DFT results

Calculations on triclinic Cs₈Mo₃O₁₂(AsO₄) [P1̄] with r²SCAN+U (remark: the magnetic order is undecided) yield a maximum atomic magnetic moment μ_max of 0.44 μ_B, a net magnetization of 0.02 T and a lowest energy among non-FM spin configurations, referenced to FM of 0.0 meV per magnetic atom.